Computed values

## cubic disilver oxide, 2 GPa
LDA results
lowest zone-centre optic mode frequency (negative when imaginary): 39.04 cm^-1

## Ga5BP6 (P3m1, no. 156)
PET-OMat-S (machine-learned potential) results
lowest zone-centre optic mode frequency (negative when imaginary): 52.51 cm^-1